Within transition-state theory on optB88-vdW//r2SCAN+rVV10 (no better than guessing on published processes), the initial uptake of dicarbonyl(cyclopentadienyl)(ethyl)ruthenium after the inhibitor aniline (100 Pa; a layer with a one-molecule gap in each cell wherever it stays) on pristine Ru(0001) against a methylated amorphous SiO2 model of SiOCH bearing 2.8 Si-CH3 and 1.4 OH groups per nm² (precursor partial pressure 10 Pa) (remark: r2SCAN+rVV10 missed its lab check on sticking probabilities; first steps on ideal surfaces, not a film's selectivity; one patch of a glass that a learned potential made; the slab may have a lower form; this approach missed its lab check on selectivity; uptake on Ru(0001) may be too high; uptake on SiOCH is rough) is found to have a log10 of the Ru(0001)/SiOCH uptake rate ratio at 150 °C of 11.5, a log10 of the Ru(0001)/SiOCH uptake rate ratio at 250 °C of 9.4 and a log10 of the Ru(0001)/SiOCH uptake rate ratio at 350 °C of 8.1.